Simulation summary

Mn2InSbO6 (space group R3); PET-OMat-S (machine-learned potential) (remark: not the ground state); elastic stiffness constant C44: 59.02 GPa; VRH Poisson's ratio: 0.315; longitudinal wave speed cL in a polycrystal: 6.203 km/s; transverse wave speed cT in a polycrystalline solid: 3.225 km/s; Debye temperature derived from elastic moduli: 464.1 K
V-Ru compound VRu2 (space group Immm); LDA; density of electronic states g(E) within roughly 0.2 eV on either side of the Fermi level: 1.421 states/eV per atom; mean Fermi velocity ⟨vF⟩: 3.312 10⁵ m/s
Zr6InSi (zirconium indium silicide) (space group Pm-3); SevenNet-l3i5 (machine-learned potential) (remark: without LO-TO splitting); highest phonon wavenumber at q = 0 (without LO–TO splitting): 235 cm⁻¹
SrNbP2O8 (space group C2/m); PET-OMat-S (machine-learned potential); lowest Γ-point phonon frequency excluding acoustic modes (imaginary reported as negative): 13.89 cm⁻¹